Calculated properties

## InAgSe2, slab model of the (11-20) surface, approximately 9 Å thick, indexed in the ordered unit cell, with S on the outermost Se sites
HSE06 results
electron affinity: 4.6 eV